{"compound": "BaI2", "space_group": "P-62m", "system": "electrons", "method": "HSE06 with spin–orbit coupling", "maximum PF/τ at 300 K [×10¹⁰ W/(m K² s)]": 3.0, "maximum PF/τ at 600 K [×10¹⁰ W/(m K² s)]": 8.1, "maximum PF/τ at 900 K [×10¹⁰ W/(m K² s)]": 14}
{"compound": "triclinic Sn2GeF6", "space_group": "P-1, No. 2", "system": "conduction-band electrons", "method": "r2SCAN with spin–orbit coupling", "maximum PF/τ at 300 K [×10¹⁰ W/(m K² s)]": 7.3, "maximum PF/τ at 600 K [×10¹⁰ W/(m K² s)]": 19, "maximum PF/τ at 900 K [×10¹⁰ W/(m K² s)]": 26}
{"compound": "hexagonal Li3As", "space_group": "P6_3/mmc, No. 194", "system": "hole-type charge carriers", "method": "r2SCAN with spin–orbit coupling", "remark": "The undoped crystal's own electrons and holes change the coefficient by 10 μV/K or more up to 10¹⁸ per cm³ at 900 K, and the second set's often at heavier doping and lower temperature too. Those values hang on the gap, and on giving electrons and holes the same relaxation time. r2SCAN usually makes a gap too narrow. HSE06 gives these bands a gap of 1.08 eV", "maximum power factor per unit relaxation time (PF/τ) for Seebeck magnitudes ≥ 100 μV/K at 300 K [×10¹⁰ W/(m K² s)]": 5.2}
{"compound": "LiDyO2", "space_group": "Pnma", "system": "electrons", "method": "HSE06", "maximum PF/τ at 300 K [×10¹⁰ W/(m K² s)]": 8.4, "maximum PF/τ at 600 K [×10¹⁰ W/(m K² s)]": 22, "maximum PF/τ at 900 K [×10¹⁰ W/(m K² s)]": 40}